## tetragonal Ba3SiO5(112) covered by orthorhombic Ca2Ge(011)
r2SCAN+rVV10 results
work of separation: 1.59 J/m²
shortest distance across: 2.26 Å
interface dipole: 3.26 eV

## orthorhombic MgGeN2(010) covered by tetragonal AlInP2(112) [zincblende (110)]
r2SCAN+rVV10 results
work of separation: 1.49 J/m²
shortest distance across: 1.73 Å
interface dipole: 0.58 eV

## tetragonal CuAlSe2(110) covered by cubic AlP(110)
r2SCAN+rVV10 results
work of separation: 1.71 J/m²
shortest distance across: 2.22 Å
interface dipole: 0.00 eV

## rhombohedral MgTiO3(0001) covered by cubic PtSn2(111)
r2SCAN+rVV10 results
remark: this method failed a lab check: work of separation
work of separation: 0.63 J/m²

## cubic Pd(111) covered by orthorhombic TiSi(001)
r2SCAN+rVV10 results
work of separation: 4.21 J/m²
shortest distance across: 2.28 Å
contact potential: -1.38 eV

## Cmcm ScGe(010) on Pmc21 AlInN2(010) [wurtzite (10-10)]
r2SCAN+rVV10 results
remark: this method failed a lab check: work of separation
work of separation: 2.07 J/m²

## Pnma Co2Si(001) on P21/m V2O5(001)
r2SCAN+rVV10 results
remark: this method failed a lab check: work of separation
work of separation: 1.33 J/m²

## Na(110) in contact with fluorite-structured ThO2(111)
r2SCAN+rVV10 results
remark: this method failed a lab check: a work of adhesion's change between two substrates
work of separation: 0.47 J/m²
work of adhesion (at most twice the metal's surface energy): 0.47 J/m²
contact angle: 38 degrees

## hexagonal ZnS(0001)B [4H polytype] covered by cubic AlP(111)A
r2SCAN+rVV10 results
work of separation: 2.50 J/m²
shortest distance across: 2.26 Å
interface dipole: -0.62 eV

## tetragonal CuAlS2(101) covered by hexagonal BN(0001)
r2SCAN+rVV10 results
work of separation: 0.26 J/m²
shortest distance across: 3.13 Å
interface dipole: -0.25 eV

## hexagonal ZnS(0001)A [4H polytype] covered by cubic Al(111)
r2SCAN+rVV10 results
remark: this method failed a lab check: work of separation
work of separation: 1.04 J/m²

## Cd(0001) in contact with O-ended delafossite-structured PtCoO2(0001)
r2SCAN+rVV10 results
remark: this method failed its lab check
work of separation: 2.46 J/m²
work of adhesion (at most twice the metal's surface energy): 0.92 J/m²
contact angle: 0 degrees